First-principles data

Compound  Space group  System  Method  Remark  Energy of formation [eV]
Si2Se  -  neutral missing Si atom (next to 4 Si) in a sheet, Se-rich limit, 24-atom supercell  optPBE-vdW  doubtful: it includes the strain energy of another functional's geometry  1.74
Zr3NiAuCuAl3  P3  neutral B interstitial, 27-atom cell, from the pure elements  r2SCAN  -  0.63
ZnIr2Mg3Si2  P3m1  neutral missing Ir atom (site 2 of 2), relative to the pure elements, supercell of 32 atoms  TM  doubtful: it includes the strain energy of another functional's geometry  3.46
Ca4Sr4Ba  I4/mmm  neutral Ba antisite on the Ca site, relative to the pure elements, supercell of 27 atoms  r2SCAN+SOC  doubtful: it includes the strain energy of another functional's geometry  0.12
NaBeAs  P63/mmc  neutral As interstitial, 54-atom cell, from the pure elements  PBEsol  -  1.49
ordered Zr0.5Ti0.5Sb  P21  neutral Zr antisite on the Sb site (next to 6 Sb, 3 Ti and 4 Zr), relative to the pure elements, supercell of 32 atoms  PBEsol  -  1.57
NaLa2FeO6  R-3  neutral La vacancy, 30-atom cell, from the pure elements  r2SCAN+rVV10  -  13.57
ScYLi2Se4  P2/m  neutral Y antisite on the Li site (site 2 of 2), relative to the pure elements, supercell of 32 atoms  SCAN+rVV10  doubtful: it includes the strain energy of another functional's geometry  -0.58
Ta5Zr3C8  C2/m  neutral missing Zr atom (site 2 of 2), relative to the pure elements, supercell of 48 atoms  PET-MAD-S 1.6 (machine-learned potential)  -  6.39
FeCu2SiSe4  Fmm2  neutral missing Se atom (site 1 of 2), relative to the pure elements, supercell of 32 atoms  HSE06  doubtful: it includes the strain energy of another functional's geometry  2.60
In7PAsSb5  P1  neutral As antisite on the Sb site (site 3 of 5), relative to the pure elements, supercell of 28 atoms  LDA  doubtful: it includes the strain energy of another functional's geometry  -0.02
Y4CNS2  P-3m1  neutral C vacancy, 32-atom cell, from the pure elements  PET-OMat-S (machine-learned potential)  -  1.62